Computed values

diamond-cubic Ge, sulfur–vacancy pair, at the measured lattice, charge -1, spin 1/2, about Cs symmetry, nucleus: Ge with 4 Ge at 2.45 to 2.49 Å, 4.33 Å from the atom with the most spin, mean of 2 alike
functional: hybrid DFT (HSE06)
remark: probably depends on the cell's size; sensitive to the k-mesh; the isotropic part lacks core polarization
a<sub>iso</sub>(⁷³Ge): -9.32 MHz
⁷³Ge anisotropic hf coupling A<sub>aniso</sub> (A∥ = A<sub>iso</sub> + 2A_aniso): -2.20 MHz

zinc-blende Si<sub>0.5</sub>Ge<sub>0.5</sub> (F-43m, no. 216), vanadium interstitial, an ordered alloy, charge 0, spin 1/2, about C3v symmetry, nucleus: Ge with 4 Si at 2.40 to 2.48 Å and 1 V at 2.78 Å, 2.78 Å from the atom with the most spin, mean of 3 alike
functional: PBEsol on HSE06 geometries
remark: the ground state is unsure; the isotropic part lacks core polarization
a<sub>iso</sub>(⁷³Ge): -0.46 MHz
⁷³Ge anisotropic hf coupling A<sub>aniso</sub> (A∥ = A<sub>iso</sub> + 2A_aniso): -2.93 MHz

rutile GeO<sub>2</sub> (P4<sub>2</sub>/mnm, no. 136), iron incorporated on the germanium sublattice, charge +1, spin 3/2, about D2h symmetry, nucleus: Ge with 6 O at 1.86 to 1.90 Å, 2.89 Å from the atom with the most spin, mean of 2 alike
functional: r2SCAN on HSE06 geometries
remark: the isotropic part lacks core polarization
a<sub>iso</sub>(⁷³Ge): -4.06 MHz
⁷³Ge anisotropic hf coupling A<sub>aniso</sub> (A∥ = A<sub>iso</sub> + 2A_aniso): -0.33 MHz